DFT results

GaAlSb2 (space group P-4m2), Fe on Al's site, an ordered alloy by r²SCAN+rVV10 → distance from the Fe atom to its nearest neighbour, Sb (charge 0) 2.60 Å, displacement of the Fe atom from the lattice site (charge 0) 0.02 Å, distance from the Fe atom to its nearest neighbour, Sb (charge -1) 2.59 Å, displacement of the Fe atom from the lattice site (charge -1) 0.02 Å